Calculated properties

Crystal  Space group  System  Method  Result  experimental value
HT-clinoenstatite magnesium metasilicate  -  -  HSE06@PBE  computed smallest direct gap 6.899 eV  MgSiO3 (enstatite, Pbca): band gap = 8.8 eV (300 K, normal-incidence specular reflectance)
WTiO4  P2_1/c  -2% uniaxial strain parallel to [100]  DFT-PBEsol  density of states within about 0.4 eV of the Fermi level 0.551 states/eV per atom  -